## CoNiAg$_{4}$ (space group No. 123)
r2SCAN results
net magnetic moment: 0.36 μB/atom

## TiSi$_{2}$C$_{3}$ (space group No. 156)
r2SCAN results
lattice constant a: 3.152 Å
lattice constant c: 15.67 Å
density: 3.450 g/cm³
mean distance to the nearest neighbour: 1.916 Å
shortest distance from Si to its first shell of neighbours: 1.859 Å
longest distance from Si to its first shell of neighbours: 1.920 Å